Al3AsSb2 (P3m1, trigonal) by DFT (LDA) => electron band mass 0.08 m_0
Sb2SSeI2 (P2_1/m, monoclinic) by PBE+D3(BJ) (remark: doubtful) => electron band mass 0.31 m_0
ordered W0.25Mo0.75Te2 (Pmm2, orthorhombic), -1.6% biaxial strain in the (010) plane by r2SCAN+rVV10 (remark: doubtful) => electron band mass 0.43 m_0
antifluorite Be2C, -2.25% uniaxial strain along [111] by DFT (r2SCAN) => electron band mass 0.29 m_0